Computed values

Task: estimate the GGA-PBEsol result for ZrTi6Sn4 in R-3m (+1% biaxial strain in the (0001) plane).
Answer: volume per atom 19.0 Å3/atom